Relaxed structures from a DFT study of In on B's site at the As core of the 90° Shockley partial in BAs (F-43m)

They can include metastable forms and reference structures, such as a clean host or a free molecule. Learned potentials proposed many of the starting structures, and made any amorphous part.

The defect in the dipole's cell (As288B287In, charge +2), relaxed in r2SCAN:
576
Lattice="16.5858 -16.6472 0.0114 18.557 16.6472 -0.0169 0 0 13.5337" pbc="T T T"
As 17.337 -14.202 0.027
B 19.25 -13.494 0.025
As 13.3 -11.435 0.021
As 19.155 -11.421 0.017
B 15.248 -10.733 0.02
B 21.073 -10.705 0.011
As 9.286 -8.668 0.018
As 21.041 -8.651 0.008
As 15.208 -8.649 0.014
B 17.164 -7.965 0.013
As 17.18 -5.887 0.012
As 22.987 -5.923 0.003
B 24.933 -5.271 0.019
B 7.26 -5.161 0.013
B 13.264 -5.173 0.008
B 19.143 -5.205 0.008
As 24.964 -3.222 0.031
As 30.653 -3.239 0.003
As 7.193 -3.069 0.005
As 13.341 -3.084 0.009
As 19.222 -3.13 0.008
B 21.193 -2.455 -0.001
B 3.219 -2.425 0.026
B 15.351 -2.417 0.01
As 15.566 -0.341 0.023
B 17.546 0.347 0.007
B 0.992 0.356 0.036
As 17.767 2.423 0.018
As 30.075 2.38 0.046
As 6.491 2.488 0.006
As 12.063 2.55 0.021
B 19.739 3.117 0.023
B 31.99 3.132 0.032
B 13.997 3.173 0.008
As 25.861 5.141 0.009
As 14.079 5.224 0.008
As 19.883 5.195 0.008
B 16.021 5.899 0.005
B 21.871 5.876 0.006
B 27.85 5.854 0.007
As 10.253 7.971 -0.008
As 16.056 7.961 0.006
As 21.905 7.97 0.008
B 12.194 8.627 0.013
B 17.997 8.658 0.004
B 23.865 8.692 0.028
As 12.187 10.667 0.031
As 17.98 10.731 0.003
As 23.855 10.777 0.014
B 14.111 11.361 0
B 19.918 11.434 0.003
As 19.841 13.512 0.004
B 15.951 14.172 -0.002
B 26.91 -2.618 0.125
As 2.991 -0.334 0.066
B 6.743 0.395 0.079
B 25.857 3.005 0.087
B 11.604 0.566 0.293
As 27.231 -0.641 0.455
B 9.948 0.561 0.991
As 9.322 2.538 1.527
As 10.305 -3.002 1.59
As 29.508 -0.571 1.56
B 7.366 5.961 1.643
As 14.44 -14.211 1.724
B 16.358 -13.497 1.723
As 16.244 -11.423 1.711
As 22.041 -11.398 1.693
B 12.265 -10.779 1.709
B 18.179 -10.729 1.708
As 12.241 -8.665 1.7
As 18.14 -8.656 1.703
As 23.933 -8.654 1.678
B 8.292 -7.958 1.71
B 14.215 -7.966 1.706
B 20.081 -7.964 1.7
B 25.877 -8.013 1.694
As 25.875 -5.985 1.704
As 14.231 -5.871 1.706
As 20.096 -5.899 1.699
As 8.292 -5.832 1.698
B 16.212 -5.194 1.704
B 22.046 -5.223 1.695
B 10.281 -5.122 1.651
As 22.111 -3.156 1.696
As 4.243 -3.092 1.722
As 16.294 -3.112 1.707
B 29.711 -2.6 1.704
B 24.064 -2.499 1.713
B 6.203 -2.361 1.73
B 12.383 -2.355 1.683
B 18.282 -2.43 1.699
As 18.476 -0.354 1.69
As 24.236 -0.415 1.676
B 20.477 0.338 1.665
B 33.246 0.346 1.693
B 14.688 0.362 1.727
As 14.89 2.44 1.705
As 20.734 2.409 1.688
As 3.645 2.457 1.709
B 28.894 2.986 1.71
B 16.845 3.123 1.706
B 22.777 3.073 1.686
B 5.525 3.194 1.688
B 11.176 3.297 1.682
As 28.837 5.124 1.696
As 16.963 5.197 1.699
As 22.861 5.167 1.692
As 11.204 5.303 1.691
B 24.863 5.836 1.711
B 13.143 5.926 1.696
B 18.925 5.892 1.698
As 13.161 7.964 1.703
As 18.966 7.969 1.698
As 24.878 7.964 1.702
B 15.093 8.648 1.698
B 20.924 8.664 1.698
As 15.078 10.704 1.7
As 20.912 10.751 1.697
B 16.999 11.414 1.695
B 22.863 11.471 1.702
As 16.926 13.484 1.691
B 18.837 14.199 1.694
As 18.627 16.292 1.702
B 27.811 -5.343 1.758
As 27.809 -3.32 1.808
As 12.726 -0.282 1.767
B 3.967 0.378 1.77
As 26.739 2.311 1.812
As 6.032 -0.264 1.867
B 26.195 0.273 1.943
As 9.845 -0.235 3.024
B 8.352 3.272 3.249
B 9.4 -2.299 3.291
As 32.289 -0.384 3.35
B 23.302 0.299 3.34
B 30.249 0.306 3.324
As 8.33 5.295 3.315
As 17.35 -14.199 3.409
B 19.257 -13.489 3.41
As 13.289 -11.445 3.398
As 19.156 -11.422 3.399
B 15.243 -10.74 3.399
B 21.076 -10.721 3.392
As 9.282 -8.678 3.398
As 15.206 -8.656 3.396
As 21.039 -8.665 3.389
B 11.252 -7.951 3.387
B 17.163 -7.968 3.394
B 22.972 -7.987 3.376
As 17.181 -5.89 3.392
As 22.973 -5.947 3.384
As 11.259 -5.83 3.369
B 24.916 -5.326 3.389
B 13.253 -5.159 3.397
B 19.142 -5.205 3.39
B 7.31 -5.106 3.398
As 24.929 -3.308 3.395
As 30.649 -3.219 3.413
As 13.309 -3.062 3.405
As 19.222 -3.132 3.388
As 7.298 -2.969 3.393
B 3.201 -2.425 3.403
B 15.337 -2.41 3.403
B 21.185 -2.449 3.384
As 21.348 -0.373 3.367
As 2.975 -0.335 3.418
As 15.55 -0.334 3.438
B 17.558 0.349 3.407
B 1.003 0.36 3.397
B 11.784 0.393 3.442
As 17.791 2.424 3.39
As 23.711 2.361 3.411
As 29.984 2.385 3.38
As 12.022 2.481 3.371
As 6.469 2.555 3.395
B 13.965 3.138 3.389
B 19.784 3.114 3.383
B 31.945 3.119 3.381
As 25.845 5.131 3.43
As 14.063 5.206 3.388
As 19.895 5.195 3.384
B 27.843 5.84 3.394
B 16.011 5.887 3.388
B 21.881 5.878 3.384
B 10.252 5.96 3.375
As 10.253 7.985 3.386
As 16.049 7.953 3.388
As 21.917 7.973 3.385
B 12.2 8.622 3.401
B 17.991 8.654 3.388
B 23.891 8.678 3.389
As 12.196 10.652 3.422
As 17.975 10.727 3.386
As 23.887 10.793 3.384
B 14.108 11.372 3.399
B 19.911 11.429 3.386
As 19.832 13.506 3.384
B 15.946 14.176 3.381
B 26.829 -2.611 3.507
B 25.813 3.007 3.478
B 6.921 0.561 3.69
As 26.512 -0.606 3.812
B 8.566 0.552 4.399
As 24.221 -0.573 4.926
As 9.19 2.52 4.928
As 10.292 -3.002 5.038
B 7.373 5.951 5.031
As 14.418 -14.214 5.087
B 16.346 -13.504 5.093
As 16.238 -11.428 5.092
As 22.038 -11.389 5.092
B 12.287 -10.747 5.088
B 18.175 -10.734 5.091
As 18.135 -8.662 5.087
As 23.937 -8.656 5.064
As 12.255 -8.649 5.079
B 8.29 -7.962 5.089
B 14.223 -7.958 5.085
B 20.075 -7.974 5.081
B 25.875 -7.996 5.086
As 25.875 -5.966 5.094
As 14.238 -5.869 5.082
As 20.087 -5.913 5.081
As 8.292 -5.839 5.085
B 27.815 -5.325 5.119
B 16.218 -5.194 5.084
B 22.031 -5.247 5.075
B 10.275 -5.123 5.065
As 22.08 -3.197 5.075
As 4.224 -3.111 5.084
As 16.303 -3.116 5.084
B 24.021 -2.587 5.072
B 29.664 -2.515 5.089
B 6.163 -2.364 5.082
B 18.29 -2.428 5.081
B 12.336 -2.35 5.117
As 18.489 -0.353 5.088
As 29.483 -0.416 5.057
B 20.468 0.344 5.068
B 33.231 0.346 5.052
B 3.848 0.375 5.125
B 14.569 0.368 5.141
As 26.986 2.349 5.122
As 14.875 2.439 5.085
As 20.721 2.416 5.079
As 3.642 2.464 5.092
B 16.841 3.118 5.073
B 22.745 3.095 5.082
B 28.967 3.087 5.091
B 5.529 3.213 5.092
B 11.126 3.172 5.059
As 11.177 5.232 5.062
As 16.962 5.195 5.078
As 22.85 5.181 5.083
As 28.884 5.178 5.081
B 13.122 5.892 5.081
B 18.925 5.888 5.075
B 24.848 5.863 5.098
As 13.15 7.943 5.089
As 18.966 7.966 5.076
As 24.872 7.975 5.083
B 15.088 8.631 5.08
B 20.923 8.658 5.076
As 15.078 10.688 5.081
As 20.908 10.744 5.075
B 16.997 11.413 5.077
B 22.857 11.457 5.071
As 16.928 13.488 5.074
B 18.842 14.2 5.075
As 18.637 16.294 5.064
As 27.805 -3.297 5.153
As 5.798 -0.283 5.173
As 12.494 -0.26 5.238
B 27.528 0.297 5.32
As 8.673 -0.263 6.404
As 11.273 -5.848 6.749
B 9.143 -2.327 6.665
As 21.421 -0.384 6.726
B 23.476 0.297 6.697
B 30.421 0.302 6.718
As 23.748 2.365 6.744
B 25.845 3.01 6.739
B 19.739 3.118 6.75
B 8.349 3.252 6.66
As 8.322 5.28 6.717
As 17.335 -14.202 6.792
B 19.249 -13.494 6.792
As 13.297 -11.435 6.782
As 19.155 -11.422 6.784
B 15.246 -10.733 6.785
B 21.073 -10.705 6.778
As 9.286 -8.669 6.781
As 21.041 -8.651 6.775
As 15.207 -8.65 6.779
B 11.259 -7.957 6.768
B 17.164 -7.965 6.779
B 22.979 -7.97 6.759
As 17.18 -5.887 6.778
As 22.987 -5.924 6.768
B 24.933 -5.272 6.784
B 7.26 -5.161 6.774
B 13.264 -5.173 6.774
B 19.143 -5.205 6.774
As 24.965 -3.223 6.793
As 30.645 -3.229 6.765
As 7.193 -3.069 6.769
As 13.341 -3.084 6.774
As 19.222 -3.13 6.774
B 21.194 -2.455 6.765
B 3.219 -2.425 6.792
B 15.351 -2.417 6.773
As 32.362 -0.378 6.751
As 2.99 -0.334 6.833
As 15.566 -0.341 6.784
B 17.544 0.348 6.764
B 0.991 0.357 6.802
B 6.743 0.394 6.846
As 17.767 2.423 6.762
As 30.052 2.382 6.762
As 6.492 2.488 6.775
As 12.063 2.55 6.787
B 31.974 3.133 6.763
B 13.997 3.173 6.773
As 25.855 5.143 6.778
As 14.079 5.224 6.774
As 19.883 5.195 6.768
B 10.251 5.94 6.752
B 16.021 5.899 6.77
B 21.87 5.878 6.772
B 27.846 5.854 6.767
As 10.253 7.972 6.759
As 16.056 7.961 6.773
As 21.905 7.97 6.77
B 12.194 8.628 6.782
B 17.997 8.658 6.769
B 23.867 8.69 6.76
As 12.186 10.669 6.799
As 17.98 10.732 6.769
As 23.856 10.776 6.761
B 14.108 11.367 6.764
B 19.918 11.434 6.769
As 19.84 13.512 6.77
B 15.946 14.176 6.762
B 26.914 -2.623 6.863
B 11.604 0.566 7.059
As 27.213 -0.641 7.156
B 9.949 0.561 7.758
As 29.49 -0.561 8.312
As 26.928 2.222 8.3
As 9.324 2.539 8.295
As 23.933 -8.653 8.445
B 10.285 -5.115 8.416
As 10.307 -2.998 8.355
B 12.385 -2.352 8.449
As 24.235 -0.415 8.447
B 20.456 0.33 8.423
As 20.677 2.41 8.422
B 28.953 2.984 8.433
B 22.682 3.068 8.417
B 11.178 3.297 8.45
B 24.845 5.914 8.448
B 7.366 5.962 8.411
As 24.863 8.01 8.44
As 14.42 -14.212 8.477
B 16.345 -13.499 8.483
As 16.24 -11.425 8.476
As 22.041 -11.397 8.46
B 12.265 -10.774 8.473
B 18.176 -10.731 8.474
As 12.244 -8.658 8.466
As 18.138 -8.658 8.469
B 14.216 -7.965 8.472
B 20.08 -7.965 8.467
B 25.877 -8.01 8.462
B 8.296 -7.944 8.471
As 25.875 -5.981 8.472
As 14.232 -5.869 8.472
As 20.094 -5.901 8.466
As 8.294 -5.823 8.461
B 27.808 -5.33 8.524
B 16.212 -5.195 8.47
B 22.045 -5.226 8.461
As 22.109 -3.16 8.462
As 4.244 -3.095 8.485
As 16.29 -3.113 8.472
B 29.706 -2.588 8.466
B 24.067 -2.501 8.479
B 6.203 -2.362 8.495
B 18.276 -2.434 8.463
As 18.463 -0.358 8.45
As 12.727 -0.28 8.532
B 33.236 0.346 8.454
B 3.966 0.378 8.537
B 14.69 0.362 8.491
As 14.894 2.44 8.467
As 3.643 2.457 8.477
B 16.851 3.123 8.464
B 5.523 3.194 8.456
As 28.84 5.134 8.457
As 16.964 5.197 8.463
As 22.851 5.172 8.463
As 11.204 5.303 8.458
B 13.143 5.927 8.464
B 18.924 5.89 8.461
As 13.161 7.966 8.472
As 18.967 7.969 8.462
B 15.093 8.649 8.464
B 20.925 8.666 8.461
As 15.077 10.706 8.464
As 20.912 10.751 8.462
B 16.998 11.415 8.461
B 22.865 11.466 8.461
As 16.923 13.485 8.456
B 18.835 14.2 8.46
As 18.621 16.293 8.466
As 27.802 -3.302 8.569
As 6.031 -0.265 8.633
B 26.221 0.253 8.676
As 9.847 -0.233 9.791
B 8.353 3.272 10.016
B 22.972 -7.985 10.143
As 11.271 -5.811 10.135
B 21.157 -2.48 10.149
B 9.402 -2.297 10.057
As 21.29 -0.424 10.13
As 32.285 -0.386 10.114
B 23.213 0.216 10.099
B 30.241 0.299 10.093
As 29.987 2.376 10.149
As 12.026 2.481 10.138
B 19.766 3.115 10.149
B 31.941 3.116 10.147
As 8.33 5.296 10.082
B 10.253 5.962 10.142
As 19.831 13.506 10.149
B 15.945 14.176 10.147
As 17.339 -14.201 10.174
B 19.25 -13.49 10.175
As 13.286 -11.446 10.165
As 19.153 -11.423 10.166
B 15.239 -10.743 10.166
B 21.075 -10.722 10.159
As 15.204 -8.658 10.163
As 21.039 -8.665 10.156
As 9.315 -8.626 10.164
B 17.16 -7.973 10.161
B 11.272 -7.918 10.153
As 17.176 -5.897 10.159
As 22.974 -5.945 10.152
B 24.917 -5.321 10.157
B 19.133 -5.215 10.157
B 7.311 -5.103 10.165
B 13.26 -5.149 10.164
As 24.932 -3.3 10.165
As 30.647 -3.218 10.176
As 13.314 -3.055 10.172
As 19.205 -3.149 10.154
As 7.299 -2.967 10.159
B 3.202 -2.429 10.169
B 15.339 -2.407 10.17
As 2.974 -0.337 10.183
As 15.55 -0.333 10.205
B 17.554 0.349 10.173
B 0.999 0.359 10.161
B 11.787 0.393 10.209
As 23.376 2.247 10.159
As 17.781 2.423 10.157
As 6.469 2.555 10.162
B 13.973 3.137 10.156
As 14.066 5.205 10.154
As 19.888 5.196 10.151
As 25.856 5.436 10.185
B 16.013 5.886 10.154
B 21.871 5.884 10.151
B 27.883 5.92 10.159
As 10.253 7.987 10.153
As 16.051 7.953 10.154
As 21.914 7.979 10.152
B 12.198 8.628 10.168
B 17.993 8.653 10.154
B 23.886 8.692 10.156
As 12.192 10.662 10.188
As 17.976 10.727 10.152
As 23.886 10.8 10.151
B 14.107 11.374 10.163
B 19.913 11.429 10.152
B 26.827 -2.591 10.279
In 25.749 2.967 10.32
B 6.921 0.56 10.457
As 26.524 -0.579 10.6
B 8.566 0.552 11.166
As 24.208 -0.569 11.69
As 9.192 2.52 11.695
As 23.937 -8.655 11.831
As 12.259 -8.643 11.847
B 20.075 -7.975 11.849
As 20.085 -5.914 11.848
B 22.03 -5.248 11.844
B 10.279 -5.117 11.833
As 22.077 -3.199 11.843
As 10.294 -2.998 11.807
B 24.022 -2.584 11.841
B 18.284 -2.433 11.849
As 29.514 -0.445 11.841
B 20.45 0.335 11.84
B 33.23 0.344 11.819
B 16.847 3.118 11.85
B 11.128 3.172 11.825
As 11.178 5.232 11.829
As 16.962 5.195 11.847
As 22.841 5.185 11.843
B 13.123 5.893 11.847
B 18.925 5.886 11.845
B 7.373 5.952 11.797
As 18.967 7.965 11.845
B 15.089 8.631 11.846
B 20.924 8.659 11.846
As 15.078 10.687 11.846
As 20.908 10.744 11.843
B 16.998 11.412 11.844
B 22.858 11.453 11.845
As 16.928 13.487 11.84
B 18.843 14.2 11.842
As 18.636 16.294 11.83
As 14.41 -14.216 11.862
B 16.34 -13.505 11.864
As 16.236 -11.429 11.86
As 22.038 -11.389 11.858
B 12.29 -10.744 11.858
B 18.173 -10.735 11.858
As 18.134 -8.663 11.854
B 14.225 -7.957 11.854
B 25.876 -7.994 11.853
B 8.294 -7.947 11.862
As 25.875 -5.962 11.862
As 14.239 -5.867 11.85
As 8.294 -5.829 11.855
B 27.812 -5.314 11.89
B 16.217 -5.195 11.852
As 27.803 -3.281 11.93
As 4.224 -3.113 11.854
As 16.3 -3.117 11.853
B 29.677 -2.529 11.863
B 6.163 -2.365 11.85
B 12.338 -2.347 11.885
As 18.477 -0.357 11.859
As 5.798 -0.283 11.939
B 3.847 0.374 11.89
B 14.572 0.368 11.911
As 14.879 2.439 11.857
As 20.664 2.417 11.877
As 3.639 2.463 11.857
B 22.652 3.087 11.876
B 29.05 3.088 11.911
B 5.527 3.213 11.858
As 28.888 5.184 11.855
B 24.833 5.94 11.892
As 13.151 7.944 11.854
As 24.857 8.023 11.881
As 12.496 -0.258 12.007
B 27.587 0.223 12.167
As 27.202 2.232 12.184
As 8.672 -0.263 13.171
B 9.143 -2.327 13.433
B 8.349 3.252 13.426
B 11.259 -7.957 13.536
B 22.979 -7.97 13.527
As 11.273 -5.848 13.518
As 21.419 -0.384 13.494
As 32.374 -0.382 13.525
B 23.471 0.298 13.463
B 30.437 0.295 13.499
As 23.746 2.365 13.502
As 8.322 5.28 13.483
B 10.251 5.939 13.518
